Computed values

With transition-state theory on PBEsol with r2SCAN+rVV10's prefactor, we obtain for Pd_1 on monolayer MoSe₂ (remark: the same calculation in r2SCAN+rVV10 missed its lab check on barriers) a k_hop per path along the easiest direction (T = 25 °C) of 26000 s⁻¹, a k_hop per path along the easiest direction (T = 100 °C) of 1.2e+06 s⁻¹, a k_hop per path along the easiest direction (T = 250 °C) of 9.3e+07 s⁻¹ and a k_hop per path along the easiest direction (T = 400 °C) of 1e+09 s⁻¹.
Calculations on B adatom (single, isolated) on monolayer h-BN with transition-state theory on rev-vdW-DF2 with r2SCAN+rVV10's prefactor (remark: the same calculation in r2SCAN+rVV10 missed its lab check on barriers) yield a k_hop per path along the easiest direction (T = 25 °C) of 1.9e+09 s⁻¹, a k_hop per path along the easiest direction (T = 100 °C) of 1.1e+10 s⁻¹, a k_hop per path along the easiest direction (T = 250 °C) of 8.9e+10 s⁻¹ and a k_hop per path along the easiest direction (T = 400 °C) of 2.8e+11 s⁻¹.
With transition-state theory on PBEsol, we obtain for one tungsten adatom on a 1×1 commensurate platinum overlayer two atomic layers thick on Ru(0001) (remark: not checked against measurements; the adatom is metastable, as it's lower once it enters or rearranges the surface; the added element's arrangement is assumed; the prefactor is assumed, and may be tenfold off; only a scale, as the barrier is under 3 kT) a k_hop per path along the easiest direction (T = 400 °C) of 9.5e+11 s⁻¹.
Calculations on a single Ta adatom on Ti(0001) under 3% of biaxial compression with transition-state theory on RPBE with PBEsol's prefactor (remark: not checked against measurements; the clean slab's structure differs between functionals; only a scale, as the barrier is under 3 kT) yield a k_hop per path along the easiest direction (T = 25 °C) of 1.2e+11 s⁻¹, a k_hop per path along the easiest direction (T = 100 °C) of 1.8e+11 s⁻¹, a k_hop per path along the easiest direction (T = 250 °C) of 2.9e+11 s⁻¹ and a k_hop per path along the easiest direction (T = 400 °C) of 3.8e+11 s⁻¹.
With transition-state theory on RPBE, we obtain for a lone Hf ad-atom on Fe(100) (remark: the same calculation in r2SCAN+rVV10 missed its lab check on barriers; a lower route may have been missed) a k_hop per path along the easiest direction (T = 25 °C) of 69000 s⁻¹, a k_hop per path along the easiest direction (T = 100 °C) of 2.1e+06 s⁻¹, a k_hop per path along the easiest direction (T = 250 °C) of 1e+08 s⁻¹ and a k_hop per path along the easiest direction (T = 400 °C) of 8.7e+08 s⁻¹.
Calculations on an isolated Co adatom on a pseudomorphic Ru monolayer on Ir(111) with transition-state theory on RPBE with r2SCAN+rVV10's prefactor (remark: not checked against measurements; the added element's arrangement is assumed) yield a k_hop per path along the easiest direction (T = 25 °C) of 1.1e+08 s⁻¹, a k_hop per path along the easiest direction (T = 100 °C) of 8.6e+08 s⁻¹, a k_hop per path along the easiest direction (T = 250 °C) of 9.1e+09 s⁻¹ and a k_hop per path along the easiest direction (T = 400 °C) of 3.4e+10 s⁻¹.
With transition-state theory on r2SCAN+rVV10, we obtain for a single Fe adatom on Mo(211) (remark: this method missed its lab check on barriers; the slab's magnetism may be an artefact) a k_hop per path along the easiest direction (T = 25 °C) of 12000 s⁻¹, a k_hop per path along the easiest direction (T = 100 °C) of 590000 s⁻¹, a k_hop per path along the easiest direction (T = 250 °C) of 4.9e+07 s⁻¹ and a k_hop per path along the easiest direction (T = 400 °C) of 5.7e+08 s⁻¹.
With transition-state theory on RPBE with r2SCAN+rVV10's prefactor, we obtain for a lone Sn ad-atom on Ta(110) (remark: the same calculation in r2SCAN+rVV10 missed its lab check on barriers) a k_hop per path along the easiest direction (T = 25 °C) of 5.5e+08 s⁻¹, a k_hop per path along the easiest direction (T = 100 °C) of 2.9e+09 s⁻¹, a k_hop per path along the easiest direction (T = 250 °C) of 1.9e+10 s⁻¹ and a k_hop per path along the easiest direction (T = 400 °C) of 5.2e+10 s⁻¹.
With transition-state theory on r2SCAN+rVV10, we obtain for a single Co adatom on a clean WC(0001) slab terminated by W (remark: this method missed its lab check on barriers) a k_hop per path along the easiest direction (T = 25 °C) of 550000 s⁻¹, a k_hop per path along the easiest direction (T = 100 °C) of 1.3e+07 s⁻¹, a k_hop per path along the easiest direction (T = 250 °C) of 4.6e+08 s⁻¹ and a k_hop per path along the easiest direction (T = 400 °C) of 3.4e+09 s⁻¹.